Simulation summary

Compound & System & Theory & Remark & Result \\
\hline
clean (001) surface of monoclinic HfO$_{2}$ & ordered monolayer of the carboxylic acid C13H26O2 (R-COOH → RCOO* + H*, R = dodecyl, H* on a surface anion) & rev-vdW-DF2 & not checked against measurements; a small difference, which magnifies errors; at one density or more, includes a rearrangement of the surface & reaction energy per added molecule (on going from 2.53 to 3.79 per nm², negative if favourable) -3.1 eV \\
alpha-phase Al$_{2}$O$_{3}$ with a clean exposed (0001) plane & ordered monolayer of the alcohol C18H38O (R-OH → RO* + H*, R = octadecyl, H* on a surface anion) & r2SCAN+rVV10 on rev-vdW-DF2 geometries & not checked against measurements; a small difference, which magnifies errors & reaction energy per added molecule (on going from 2.56 to 3.41 per nm², negative if favourable) -3.5 eV; reaction energy per added molecule (on going from 3.41 to 5.11 per nm², negative if favourable) -2.6 eV \\
clean Cu(111) surface & inhibitor layer of acetylacetone (enol) (bound by Hacac → C5H7O2* + ½ H2), 1.48 nm² cell & RPBE//r2SCAN+rVV10 & r2SCAN+rVV10 missed its lab check on layers' densities and losses & reaction energy per added molecule (from 0 to 0.7 per nm²) 1.12 eV; reaction energy per added molecule (from 0.7 to 1.3 per nm²) 1.13 eV; reaction energy per added molecule (from 1.3 to 2 per nm²) 1.14 eV; reaction energy per added molecule (from 2 to 2.7 per nm²) 1.48 eV; reaction energy per added molecule (from 2.7 to 3.4 per nm²) 2.69 eV \\
bare W(110) & inhibitor layer of butanethiol (bound by BuSH → C4H9* + S* + ½ H2), 1.48 nm² cell & RPBE//r2SCAN+rVV10 & r2SCAN+rVV10 missed its lab check on layers' densities and losses; its electronic state is in doubt; the first product reacted further; this form may be reached only by further steps & reaction energy per added molecule (from 2.7 to 3.4 per nm²) -1.01 eV \\
α-quartz SiO2(0001) with 9.7 geminal silanols per nm² & ordered monolayer of the silanetriol C11H26O3Si (O-H* + R-Si(OH)3 → O-Si(OH)2R* + H2O, R = undecyl) & optB88-vdW on rev-vdW-DF2 geometries & not checked against measurements; the silanes aren't cross-linked; a small difference, which magnifies errors; at one density or more, includes a rearrangement of the surface & reaction energy per added molecule (on going from 3.25 to 4.87 per nm², negative if favourable) -1.9 eV \\
clean Cu$_{2}$O(111) & ordered monolayer of the thiol C11H24OS (R-SH → RS* + H*, R = 11-hydroxyundecyl, H* on a surface anion) & r2SCAN+rVV10 on rev-vdW-DF2 geometries & not checked against measurements; a non-stoichiometric surface may be more stable; a small difference, which magnifies errors; at one density or more, the molecules pull a cation off the surface, and may etch it; at one density or more, includes a rearrangement of the surface & reaction energy per added molecule (on going from 3.23 to 4.84 per nm², negative if favourable) -2.9 eV \\
bare Ru(0001) surface & ordered monolayer of the phosphonic acid C8H19O3P (R-PO(OH)2 → RPO3* + H2, R = octyl) & BEEF-vdW on rev-vdW-DF2 geometries & not checked against measurements; a small difference, which magnifies errors & reaction energy per added molecule (on going from 3.17 to 3.97 per nm², negative if favourable) -2.3 eV; reaction energy per added molecule (on going from 3.97 to 4.54 per nm², negative if favourable) -0.6 eV \\
bare Mo(110) & ordered monolayer of the thiol C2H6S (R-SH → RS* + ½ H2, R = ethyl) & r2SCAN+rVV10 on rev-vdW-DF2 geometries & not checked against measurements; a small difference, which magnifies errors & reaction energy per added molecule (on going from 3.58 to 4.09 per nm², negative if favourable) -2.4 eV; reaction energy per added molecule (on going from 4.09 to 4.77 per nm², negative if favourable) -2.7 eV \\
pristine TiN(100) & inhibitor layer of butylamine (bound by BuNH2 → C4H10N* + ½ H2), 1.78 nm² cell & rev-vdW-DF2//r2SCAN+rVV10 & r2SCAN+rVV10 missed its lab check on layers' densities and losses & reaction energy per added molecule (from 0 to 0.6 per nm²) -0.72 eV; reaction energy per added molecule (from 0.6 to 1.1 per nm²) -0.72 eV; reaction energy per added molecule (from 1.1 to 1.7 per nm²) -0.90 eV; reaction energy per added molecule (from 1.7 to 2.2 per nm²) -0.83 eV; reaction energy per added molecule (from 2.2 to 3.4 per nm²) -0.78 eV; reaction energy per added molecule (from 3.4 to 3.9 per nm²) -0.89 eV \\
bare (101)-oriented anatase TiO$_{2}$ substrate & ordered monolayer of the carboxylic acid C11H5F17O2 (R-COOH → RCOO* + H*, R = 1H,1H,2H,2H-perfluorodecyl, H* on a surface anion) & rev-vdW-DF2 & not checked against measurements; a small difference, which magnifies errors & reaction energy per added molecule (on going from 2.07 to 2.58 per nm², negative if favourable) -2.1 eV; reaction energy per added molecule (on going from 2.58 to 3.45 per nm², negative if favourable) -1.7 eV \\